Calculated properties

antiparallel bilayer of H-MoTe2 in AbA CbC stacking, registry given bottom first, anions in caps / rev-vdW-DF2 with spin-orbit coupling (remark: not checked against measurements) / valence band maximum relative to the vacuum above (at K): -4.957 eV / share of the valence band maximum on layer 1 from the bottom: 50 % / share of the valence band maximum on layer 2 from the bottom: 50 % / conduction band minimum relative to the vacuum above (at 0.60 of the way from Γ to K): -3.997 eV / share of the conduction band minimum on layer 1 from the bottom: 50 % / share of the conduction band minimum on layer 2 from the bottom: 50 %
reaction Ru(EtCp)2* → Ru(EtCp)* + (EtCp)* on Ru(0001) / rev-vdW-DF2 (remark: this method missed its lab check; the path may rise further; only an estimate, as no saddle converged) / activation barrier from the adsorbed reactant: 1.65 eV / energy of the transition state relative to the gas-phase reactant: 0.20 eV
free pair of neutral cadmium and tin atoms, pair energy minus the sum of the isolated-atom energies, lowest state found / scalar-relativistic Hartree-Fock (remark: not checked against measurements) / interaction energy (2.4 Å apart): 0.660 eV / interaction energy (2.6 Å apart): 0.080 eV
layered hexagonal (held flat) GaN with Sc on 16.7% of the cation sites, stress-free, one quasi-random Ga40Sc8N48 cell / DFT (LDA) / lattice constant a: 3.352 Å / lattice constant c: 4.563 Å
AlH(CH3)2 on Al-terminated θ-CuAl2(001) / r2SCAN+rVV10//rev-vdW-DF2 (remark: the same calculation in rev-vdW-DF2 missed its lab check on binding energies) / harmonic free energy of adsorption at 10 Pa (200 °C): -0.41 eV / harmonic free energy of adsorption at 10 Pa (300 °C): -0.16 eV / harmonic free energy of adsorption at 10 Pa (400 °C): 0.10 eV
Au_5 on clean TiN(100), lowest-lying isomer found, unreacted with the support / r2SCAN+rVV10 (remark: this method missed its lab check; a larger cell may hold a lower, longer shape) / energy per atom relative to the bulk metal: 0.71 eV / binding energy per atom against free atoms (positive if bound): 3.11 eV / energy to split into adsorbed clusters of 3 and 2 atoms: 0.96 eV
low-density amorphous structure of InGaZnO4 at 5.53 grams per cubic centimetre, Zn atom (bonded to 4 O; 2.70 Å from the defect) at interstitial H (charge -1; as a hydroxyl; nearest metals In at 2.5 Å, In at 2.7 Å, Zn at 2.7 Å, In at 2.7 Å and In at 2.9 Å) / LAK on r2SCAN geometries (remark: such values missed their lab check; a learned potential made the glass; metals trap two of the electrons, and in HSE06 such forms are almost never as stable as charge +1; includes a lasting rearrangement of the glass) / quadrupole coupling C_Q of ⁶⁷Zn: 22.8 MHz
CdPt5P (#123), DFT-r2SCAN optimised crystal structure / LAK + Boltzmann transport with a constant mean free path (remark: the same calculation in r2SCAN missed its lab check) / apparent carrier density from the size of the mean Hall coefficient at 295 K: 1.55 ×10²² cm⁻³ / Hall mobility at 295 K per nm of mean free path: 2.55 cm²/(V s)
wurtzite CoO(0001) with 5.7 bridging OH per nm² (a model of native cobalt oxide), reaction BuSH → SBu* + H* (by S-H scission; BuSH = butanethiol), 10 Pa gas pressure, 1.40 nm² cell / transition-state theory on optB88-vdW//r2SCAN+rVV10 (remark: r2SCAN+rVV10 missed its lab check on sticking probabilities; a lower path may exist; an unconfirmed saddle; includes a rearrangement of the surface; this method nearly closes the oxide's gap; with estimated vibrations) / log10 of the rate constant of the reaction from the adsorbed state in s⁻¹ (250 °C): 9.5
In and Gd co-doped wurtzite AlN (4.17% and 4.17% of cation sites, respectively), zero pressure, one Al44In2Gd2N48 SQS, single-domain state / r2SCAN+rVV10 (remark: this method missed its lab check) / piezoelectric constant d33: 5.8 pm/V / piezoelectric constant d31: -2.5 pm/V / piezoelectric constant d15: -3.2 pm/V / piezoelectric constant d33,f of a clamped film (along c): 4.29 pm/V
IrAl (Pm-3m), free-standing 0.64 nm thick (110) film, 3 atomic layers, with 7.9 F atoms/nm² adsorbed in an ordered layer on the top face, 300 K, current along [001] / PBEsol + non-self-consistent spin-orbit coupling on rescaled r2SCAN geometries (remark: not checked against measurements) / ballistic conductance per width (Fermi level shifted by -0.2 eV): 6.15 G₀/nm / ballistic conductance per width (Fermi level shifted by -0.1 eV): 6.77 G₀/nm / ballistic conductance per width (Fermi level shifted by +0.1 eV): 6.47 G₀/nm / ballistic conductance per width (Fermi level shifted by +0.2 eV): 6.28 G₀/nm
anatase TiO2 supercell of 8 formula units with 1 Ti replaced by Y and 1 H added interstitially, most stable of the configurations tested, unstressed, P1 space group, axes in the ideal anatase setting with a ≤ b / r2SCAN+rVV10 (remark: not checked against measurements; the cell is polar, so this may be a frozen ferroelectric's response; includes local shifts around the defects) / ionic polarization from formal charges: 5.8 μC/cm²
free pair of neutral fluorine and molybdenum atoms, collision: head-on, energy: CM frame, electronic state: lowest found / scalar-relativistic MP2 (remark: not checked against measurements) / distance of closest approach (at 1 eV): 1.431 Å / distance of closest approach (at 3 eV): 1.381 Å / distance of closest approach (at 10 eV): 1.253 Å / distance of closest approach (at 30 eV): 1.077 Å / distance of closest approach (at 100 eV): 0.850 Å / distance of closest approach (at 300 eV): 0.658 Å
the aqueous cleavage of the Si-N bond of Si(NH2)F2-N(SiH3)2 (a cluster model of silicon nitride) by water (helped by H3PO4), 3 further explicit waters, etchant at 1 mol/L, an alternative to the lowest path found, associative path / LC-ωPBE-D3(BJ)/SMD//B3LYP-D4 (remark: this method missed its lab check; ωB97M-V's Si-N barriers are far below those from measured etch rates) / Gibbs energy barrier at 25 °C (largest rise from the reactants or any minimum reached first): 71.3 kJ/mol
the aqueous conversion of [CdF(H2O)5]⁺ (octahedral, singlet) to [CdF(H2O)4]⁺ (trigonal bipyramidal, singlet), balanced by liquid water / r2SCAN-D4/SMD//B3LYP-D4 with no outer waters (remark: not checked against measurements) / standard Gibbs energy change at 25 °C: 9.3 kJ/mol
a-Si3N4 with an areal density of 4.3 per nm² for NH2 and 4.3 per nm² for NH, reaction RuO4 → RuO4* (in which the surface's Si-N bond parts) at a full inhibitor layer of benzenethiol (bound by PhSH + NH2* → C6H5S* + NH3; 3.4 per nm²), 10 Pa gas pressure, 1.16 nm² cell / transition-state theory on optB88-vdW//r2SCAN+rVV10 (remark: not checked against measurements; from a constrained structure, not a true saddle; its edge-sharing tetrahedra may be unusually reactive; one patch of a glass that a learned potential made; the slab has a lower form; with estimated vibrations) / log10 of the rate constant of the reaction from the adsorbed state in s⁻¹ (250 °C): -17.7
amorphous In-Ga-Zn oxide (In:Ga:Zn = 1:1:2), O atom (of a hydroxyl; neighbours Zn at 2.09 Å (which has 4 O), In at 2.32 Å (5 O); H at 0.975 Å; 0.98 Å from the defect) at an O vacancy holding two H (charge +2; as one H on metal and a hydroxyl; the missing O was bonded to 3 In and 1 Zn; nearest metals Zn at 1.9 Å, In at 2.0 Å, In at 2.3 Å, In at 2.9 Å and Zn at 3.7 Å) / DFT (r2SCAN) (remark: not checked against measurements; a learned potential made the glass; without the cell's charged background, about 0.2 eV higher per unit of positive charge; with the core hole its sign may differ) / initial-state O 1s binding-energy shift (relative to its element's mean in the defect-free film): 0.92 eV / initial-state O 1s binding-energy shift (relative to the same atom without the defect): 0.95 eV
a shorted capacitor of monoclinic (P21/c) ZrO2 (001) between W(110) electrodes, 8 cation planes thick, clamped to the polar phase's lattice, twofold axis a along the polar phase's long axis, bcc W strained to fit the film, abrupt single-domain model, at the narrower of its two interfaces / r2SCAN+rVV10 (remark: not checked against measurements; the film reconstructed here) / areal density of contacts from the film's O to the electrode's W: 15.0 per nm² / shortest length of contacts from the film's O to the electrode's W: 2.02 Å / mean length of contacts from the film's O to the electrode's W: 2.18 Å / areal density of contacts from the film's Zr to the electrode's W: 32.5 per nm² / shortest length of contacts from the film's Zr to the electrode's W: 2.74 Å / mean length of contacts from the film's Zr to the electrode's W: 3.39 Å
clean (111) surface of Cu, reaction SiH2Cl2 → SiH2Cl* + Cl* (dissociative adsorption), 0.88 nm² simulation cell / r2SCAN+rVV10 (remark: not checked against measurements) / adsorption energy before reaction (negative if bound): -0.79 eV / reaction energy (from the separated reactants to the product): -1.24 eV / reaction energy (from the separated reactants to the product, at the best site found): -1.33 eV
Si(111) capped by a monolayer of H, one on each topmost Si, etch step (*Si)SiF3 + F2(g) → *SiF + SiF4(g) (F2 breaking the last Si-Si back bond; once the site has reacted with 2 HF), in-plane supercell area: 1.15 nm2 / rev-vdW-DF2//r2SCAN+rVV10 (remark: not checked against measurements) / reaction energy (from the separated reactants to the separated products): -7.73 eV
Si(001)-(2×1):H with one Ge atom in the nearest like top-layer position not directly bonded to the reaction site, which is itself not part of the H coverage, reaction Si2H6(g) → SiH3* + SiH3* (dissociative adsorption) at the two atoms of one dimer (bare Si and bare Si), 2.36 nm² simulation cell / rev-vdW-DF2//r2SCAN+rVV10 (remark: r2SCAN+rVV10 missed its lab check on barriers) / activation barrier (from the adsorbed state): 0.40 eV / transition-state energy (relative to the separated reactants): -0.02 eV / reverse barrier: 2.48 eV / overall barrier (largest rise from any state to a later one): 0.40 eV
Mo/t-MoSi2(112) adlayer system with atomic Mo on the Si termination, periodic surface cell of 1.24 square nanometres / optB88-vdW//rev-vdW-DF2 (remark: not checked against measurements; the surface itself rearranges; at best metastable in rev-vdW-DF2; lies above a mixture of thinner and denser layers in rev-vdW-DF2) / mean formation energy per adsorbate (9.7 per nm², against Mo(s)): 0.62 eV
amorphous SiO2 with 4.1 OH/nm², reaction [C2H2N3]* + Mo(CO)6 → [C2H2N3]Mo(CO)5* + CO at a full inhibitor layer of 1,2,4-triazole (bound by triazole + OH* → C2H2N3* + H2O; 3.4 per nm²), 10 Pa gas pressure, 1.45 nm² cell / transition-state theory on HSE06-D3(BJ)//r2SCAN+rVV10 (remark: not checked against measurements; one patch of a glass that a learned potential made; the slab has a lower form; with estimated vibrations) / Arrhenius activation energy of desorption of the gaseous product (250 °C): 0.11 eV / log10 of the rate constant of desorption of the gaseous product in s⁻¹ (250 °C): 12.4
intrinsic stacking fault (ISF) on the (111) plane of random zincblende Ga0.75Al0.25As, no solute redistribution / PBEsol on r2SCAN geometries (remark: the same calculation in r2SCAN missed its lab check) / fault energy: 37.9 mJ/m²
gas-phase reaction Ti(OtBu)4 → Ti(OtBu)3 + OtBu / r2SCAN-D4//PBE0-D3(BJ) (remark: not checked against measurements) / bond dissociation enthalpy at 298 K: 414.1 kJ/mol
Mo(110) (clean surface), reaction SiMe3(NMe2) → SiC4H12N* + CH3* (SiMe3(NMe2) = (dimethylamino)trimethylsilane), 10 Pa gas pressure, 1.12 nm² cell / transition-state theory on rev-vdW-DF2//r2SCAN+rVV10 (remark: this method missed its lab check on sticking probabilities; with estimated vibrations) / log10 of the rate constant of the reaction from the adsorbed state in s⁻¹ (250 °C): 6.6
ruthenium aluminide (#221), suspended 0.81 nm diameter [111]-oriented nanowire, modeled as a periodic Al10Ru10 cell of 20 atoms / RPBE on rescaled r2SCAN geometries (remark: not checked against measurements) / excess energy over the bulk crystal (0 K): 0.967 eV/atom / excess energy per nominal surface area (0 K): 2.30 J/m²
single Ru atom on free-standing 1L 1H-MoS2 with one S vacancy in the upper face at ε = +4% (biaxial tension), adsorption minimum, atom coming from beneath the sheet / r2SCAN+rVV10 / Bader charge of Ru: 0.28 e / Hirshfeld moment of Ru: 0.95 μB / net spin moment: 0 μB / shortest Ru-S distance: 2.15 Å / shortest Ru-Mo distance: 2.77 Å
a free-standing (110) film of 8 cation layers cut from polar orthorhombic (Pca21) HfO2, polar axis c, with 3 × (O replaced by NH) on each face per 36 Å² cell / r2SCAN+rVV10 (remark: the same calculation in HSE06 missed its lab check; sensitive to the arrangement of H; the k-mesh can miss a band edge) / ionisation energy (from the bulk band edge, mean of both faces): 6.16 eV
the gas-phase dissociation AlMe(AsH3) → AlMe + AsH3 / B2GP-PLYP-D3(BJ)//ωB97X-D3(BJ) (remark: not checked against measurements) / bond dissociation energy at 0 K: 0.12 eV
amorphous HfO2 on an amorphous Al2O3 substrate, Al atom (bonded to 3 O at 1.83 to 1.87 Å and 1 Hf at 3.09 Å; 1.5 Å from the defect's centre; 1.1 Å into the amorphous Al2O3 from the interface) at an O vacancy (charge -2; 0.5 Å into the amorphous Al2O3 from the interface) in a stack / PBEsol ΔSCF on HSE06 geometries (remark: atoms' shifts narrowly missed their lab check; one small model of the interface; the frozen core made Al's shifts 12% off in test molecules) / core-level Al 2p binding-energy shift (relative to the mean line inside the amorphous Al2O3 without the defect): -1.42 eV / initial-state part of the Al 2p shift (relative to the mean line inside the amorphous Al2O3 without the defect): -0.54 eV / final-state (screening) part of the Al 2p shift (relative to the mean line inside the amorphous Al2O3 without the defect): -0.88 eV
rhodium, V_Rh-mediated Ti_Rh diffusion, path: the lowest for long-range travel / DFT-PBEsol (remark: a rival form or path lies close; this method missed its lab check) / migration barrier at a hydrostatic volume change of -1.5%: 2.015 eV / migration barrier at a hydrostatic volume change of +1.5%: 1.881 eV / migration barrier at -2% biaxial strain in the (111) plane in the most favourable orientation: 1.996 eV / migration barrier at +2% biaxial strain in the (111) plane in the most favourable orientation: 1.742 eV / migration barrier at -1% strain under uniaxial stress along [100] in the most favourable orientation: 1.916 eV / migration barrier at +1% strain under uniaxial stress along [100] in the most favourable orientation: 1.842 eV